DFT results

We ran GGA-PBEsol on the band of the bend of OH bonded to Si (the highest in wavenumber of 3 such; one mode per cell) at the reacting site after the step O-H* + SiMe3Cl → O-SiMe3* + HCl on amorphous SiO$_2$ surface with 4.1 OH groups per nm² (1.5 nm² supercell) (remark: not checked against measurements; one small patch, and a learned potential made the glass; the product may have lower forms; rough, from few k-points) and found that its integrated IR absorption intensity per cell, summed over both in-plane polarisations is 46 km/mol.

When the band of the bend of GeH bonded to two Si (the lower in wavenumber of 2 such; one mode per cell) at the reacting site after the step Cl* + H* → HCl(g) (with both atoms from the first of two neighbouring top atoms that aren't dimerised (SiH-Cl and GeH-H); each site atom also has an outer H) on otherwise H-covered Si(001)-2×1 (2.4 nm² cell) is calculated with rev-vdW-DF2 (remark: not checked against measurements; the product may have lower forms), the IR intensity per cell with the field normal to the surface is 0.0 km/mol.

We ran GGA-PBEsol on the band of the antisymmetric C-H stretch of CH3 bonded to N (the higher in wavenumber of 2 such; one mode per cell) at the reacting site after the step N-H* + Hf(NEtMe)4 → N-Hf(NEtMe)3* + HNEtMe on β-Si$_3$N$_4$(0001) with 6.0 NH$_2$/nm² and 6.0 NH/nm² (1.5 nm² supercell) (remark: not checked against measurements; the product may have lower forms) and found that its IR intensity per cell with the field normal to the surface is 0.1 km/mol.